[r2SCAN] an extra Be atom in amorphous Ta39Al14N47, relaxed from the largest voids, mean over sites (remark: a learned potential made the glass): Be magnetic moment at the saddle point of the easiest hop = 0 Bohr magnetons, Be nearest-neighbor distance in the transition state of the easiest hop = 1.61 Å